Calculated properties

Langmuir–Hinshelwood step H2O* + Cl* → HCl* + OH* on the Ni-terminated (100) face of δ-Ni2Si (lattice parameters b < a < c) by RPBE//rev-vdW-DF2 (remark: not checked against measurements) -> energy of reaction with all species adsorbed separately 0.83 eV
am-HfO2 with a surface OH concentration of 6.7 per nm², C atom (bonded to 3 H and N; one of 8 alike) of intact adsorbed Hf(NMe2)4, areal coverage of 0.84 per square nanometer by r2SCAN on r2SCAN+rVV10 geometries (remark: one small patch, and a learned potential made the glass; at best metastable, as a reacted form is lower; a bond of the surface opens) -> Bader effective charge of carbon in the ground state 0.37 e, atoms-in-molecules (AIM) charge on C with the core vacancy present and its charge counted -0.74 e, adsorbate Bader electron gain in the core-hole state (overstates charge transfer) 0.12, spread of the C 1s initial-state shifts across like atoms (highest minus lowest) 0.57 eV
In-Ga-O in the amorphous phase (In:Ga at. ratio 1:2), O atom (bonded to 3 Ga at 1.88 to 1.92 Å), melt-quench model no. 2, without defects by HSE06 on r2SCAN geometries (remark: such values missed their lab check; a learned potential made the glass) -> ¹⁷O quadrupolar coupling constant C_Q 6.27 MHz
clean Si(001)-(2×1) with a single subsurface Sn dopant atom just under the site, reaction AsH3(g) → AsH2* + H* (dissociative adsorption) at the two atoms of one dimer (bare Si and bare Si), cell cross-section 2.36 nm² parallel to the surface by rev-vdW-DF2//r2SCAN+rVV10 (remark: r2SCAN+rVV10 missed its lab check on barriers) -> transition-state energy relative to the separated reactants -0.25 eV, ΔE‡_rev 1.98 eV
amorphous Al2O3 with 7.2 OH per nm², Al atom (bonded to 3 C, and to O of the surface) of intact adsorbed AlMe3, coverage 0.90 per nm² by PBEsol ΔSCF on r2SCAN+rVV10 geometries (remark: its lab check passed, but had no case like this; one small patch, and a learned potential made the glass; the surface is metastable, as it has a lower form; its calibration, in a metal, may not carry over; at best metastable, as a reacted form is lower; a bond of the surface opens) -> Al 2p3/2 BE (vs. E_vac of the adsorbate-free surface, one-point calibration to experiment) 76.91 eV
Hf2Rh [Fd-3m], at the r2SCAN equilibrium geometry by LAK -> mean Fermi velocity vF 2.38 ×10⁵ m/s
perovskite SrTiO3 with 1 Hf for Ti in 4 formula units, (001) film at 0% biaxial strain, space group P1, pseudocubic axes a ≤ b by LDA (remark: not checked against measurements; for one orientation of the dopants; its symmetry isn't settled; omits the quantum motion that keeps real SrTiO3 non-polar; includes local shifts around the defects) -> site-averaged Ti polar displacement δa 0.043 Å, average polar shift of Ti in the b direction 0.036 Å, mean polar displacement Δ_Ti along c 0.067 Å
thermal ALD of Ru on Ru(10-15) using (ethylbenzene)(1,3-cyclohexadiene)Ru(0) followed by N2H4, doses: 10 Pa for 2 s then 100 Pa for 10 s, with 5 s purges, PhEt: ethylbenzene, chd: 1,3-cyclohexadiene by a mean-field microkinetic model on r2SCAN+rVV10//rev-vdW-DF2 (worse than guessing on published processes) (remark: this model missed its lab check; every site acts as a step edge in the model; the precursor already loosens a ligand as it lands; the model has no sink for the precursor's carbon, so any that stays limits growth; self-limited growth, with solid C favoured; growth that counts as self-limited may still rise with the dose) -> net number of Ru atoms deposited per unit area per cycle at 300 °C 26 atoms/nm²
β-Ga2O3 [C2/m], V_Ga defect, 4-coordinate Ga site, mean Ga–O bond length 1.84 Å, spin-only moments 1 μB (charge -2) and 0 μB (charge -3), charge -3 in a higher-lying local minimum by HSE06 (remark: one charge is never the lowest (negative U); an unsure charge correction; the host also self-traps holes; such energies were too low in their lab check) -> vertical transition energy for radiative hole capture, initial charge state -3 1.10 eV, Franck-Condon photoionization energy for hole release from charge -2 3.63 eV
bond-breaking step HCOOH* → CHOH* + O* on chlorine-precovered molybdenum (110), 5.3 Cl nm⁻², 1.12 nm² of surface per periodic cell by rev-vdW-DF2 (remark: this method missed its lab check on clean surfaces' barriers; the barrier may be too high, as the path starts above the reactants' lowest state; the layer rearranges into a higher form than its reference, and a lower one may exist) -> Ea,rev (from separately adsorbed products) 1.33 eV, transition-state destabilisation relative to the clean surface, both energies referenced to the gas (positive = less stable) 0.64 eV
Si–O bond cleavage in Si(OSiH3)2(OH)-OH (a cluster model of SiO2) by F⁻ in aqueous solution, 1 M etchant, 3 more waters treated explicitly, associative channel by LC-ωPBE-D3(BJ)/SMD//B3LYP-D4 (remark: this method missed its lab check) -> Gibbs free energy barrier at 25 °C (largest rise from the reactants or any preceding minimum) 97.8 kJ/mol, decadic logarithm of the Eyring–Polanyi rate per bond in s⁻¹ at 25 °C with etchant at 1 mol dm⁻³ -4.3
gaseous Fe(CO)3(PH3)⁻, doublet, anion of: tricarbonyl(phosphine)iron by ωB97X-D3(BJ) -> stockholder (Hirshfeld) charge on Fe -0.22 e, lowest sum of C and O Hirshfeld charges within one carbonyl ligand -0.27 e, highest sum of the C and O Hirshfeld charges within one carbonyl ligand -0.23 e, total Hirshfeld charge q of the PH3 moiety -0.02 e, net Hirshfeld spin population at the Fe site 0.87, min. Hirshfeld spin pop., single carbonyl ligand -0.02
gas-phase dissociative ionization e⁻ + Ru(CO)2(PMe3) → Ru(CO)2 + PMe3⁺ + 2 e⁻ by r2SCAN-D4//ωB97X-D3(BJ) (remark: not checked against measurements) -> thermodynamic threshold (T = 0 K) 9.49 eV
amorphous In-Ga-Zn-O (In:Ga:Zn = 1:3:2), O atom (bonded to 2 Ga and 1 Zn; 3.16 Å from the defect) at an O vacancy (charge +2; the missing O was bonded to 3 Ga; nearest metals Ga at 2.3 Å, Ga at 2.6 Å, Ga at 2.8 Å, Ga at 2.8 Å and Zn at 2.9 Å) by LAK on r2SCAN geometries (remark: such values missed their lab check; a learned potential made the glass) -> ¹⁷O quadrupolar coupling constant C_Q 5.56 MHz
bare Cu(111), reaction MoCp2H2 → MoH2(C5H5)* + C5H5* (MoCp2H2 = bis(cyclopentadienyl)dihydridomolybdenum), 0.88 nm² cell, gas at 10 Pa by transition-state theory on r2SCAN+rVV10 (remark: this method missed its lab check on sticking probabilities; a higher saddle may lie on the way; the product can fall back, so it assumes a further step that takes 1 s; the saddle covers only part of the step; with estimated vibrations) -> log10 of the net turnover frequency in s⁻¹ at 150 °C, neglecting competing reactions -1.5, log10 of the net turnover frequency in s⁻¹ at 250 °C, neglecting competing reactions -1.4, log10 of the net turnover frequency in s⁻¹ at 350 °C, neglecting competing reactions -2.9, log10 of the net turnover frequency in s⁻¹ at 450 °C, neglecting competing reactions -4.3
4-layer stack of H-MoTe2 in AbA CaC AcA CbC stacking, stacking order: bottom → top, anions: uppercase by LDA (remark: not checked against measurements) -> vacuum-aligned VBM (upper-side vacuum) -5.046 eV, conduction band minimum relative to the top vacuum level -4.273 eV
gaseous Hf(OMe), name: methoxohafnium by ωB97M-V//ωB97X-D3(BJ) -> ground-state spin multiplicity (2S + 1) 2
Al3Zr [I4/mmm], zirconium atoms randomly occupying aluminum lattice sites, Al3Zr-type structure, defects on 4% of Al positions, 2.9 per 100 lattice sites overall by PBEsol -> crystal density 4.30 g cm⁻³, (V − V_perfect)/V_perfect at equal number of lattice sites (uncertainty ≥ 0.5 pp) 1.7 %
amorphous In-Ga-Zn-O (In:Ga:Zn = 2:2:1), O atom (bonded to 3 In and 1 Ga at 2.00 to 2.46 Å), melt-quench model no. 2, without defects by HSE06 on r2SCAN geometries (remark: such values missed their lab check; a learned potential made the glass) -> ¹⁷O quadrupolar coupling constant C_Q 3.22 MHz
non-crystalline SiO2 carrying 4.1 Si-CH3 terminations per nm² of surface, Cl atom (in BCl2; bonded to B; one of 2 alike) of reacted BCl3 (split into CH3BCl2 (with CH3 from the slab, with no bond to the surface) and Cl (on Si)), areal coverage of 0.69 per square nanometer by HSE06 ΔSCF on r2SCAN+rVV10 geometries (remark: not checked against measurements; one small patch, and a learned potential made the glass; other products may be lower) -> Cl 2p3/2 XPS chemical shift referenced to the Cl atom bonded to B in the free BCl3 molecule -1.50 eV
a-SiO2 with one OH per six Si and one extra Mg atom, charge 0 e, most stable site in each amorphous cell, cell-averaged by r2SCAN+rVV10 on r2SCAN geometries (remark: not checked against measurements; the glass is a bond-switching model) -> formation energy in the Mg-rich limit (bulk Mg reference) -0.89 eV, solution energy relative to a free magnesium atom -2.70 eV
amorphous InGaZnO4 with a low mass density of 4.75 g cm⁻³, O atom (bonded to 1 In, 1 Ga and 1 Zn; 3.97 Å from the defect) at interstitial H (charge -1; as a hydroxyl; nearest metals Ga at 2.3 Å, Zn at 2.5 Å, Ga at 2.7 Å, Ga at 2.8 Å and Zn at 3.0 Å) by HSE06 on r2SCAN geometries (remark: such values missed their lab check; a learned potential made the glass; it may ionize in a larger cell; metals trap two of the electrons, and in HSE06 such forms are almost never as stable as charge +1; includes a lasting rearrangement of the glass) -> ¹⁷O quadrupolar coupling constant C_Q 5.18 MHz
Li2PdIn [F-43m] by r2SCAN + Boltzmann transport with electron-phonon scattering (remark: this method missed its lab check) -> phonon contribution to the electrical resistivity at 295 K 8.30 μΩ cm, λ_mfp at 295 K, from ρλ/ρe-ph 10.9 nm
gas-phase dissociative electron attachment e⁻ + Sn(CH2tBu)Cl3 → SnCl3⁻ + CH2tBu by ωB97M-V//ωB97X-D3(BJ) (remark: not checked against measurements) -> thermodynamic threshold (T = 0 K) -1.18 eV